Calculated properties

formula, space group, case, method, remark, "ΔEb for hole capture, q = -1 (classical, from potential energy curves along the configuration coordinate) [eV]", hole capture barrier from Marcus theory (initial charge state -1) [eV]
monoclinic HfO2, P21/c, "Tc on Hf's site, net spin 3 μB at charge 0 and 2 μB at charge -1", r²SCAN, "the host also self-traps holes; such barriers missed their lab check, and real ones can be far lower", 2.19, 2.12